Crystal	Symmetry	Theory	Result
Ta4N5	I4/m	Ziman's formula (on r2SCAN's electron-phonon coupling, with PBEsol's spin-orbit correction)	rise of the phonon-limited resistivity with temperature at 300 K in r2SCAN, with any correction for spin-orbit coupling 0.360 % per K
Pd3Bi2Se2	C2/m	r2SCAN+rVV10	energy of formation -0.38 eV/atom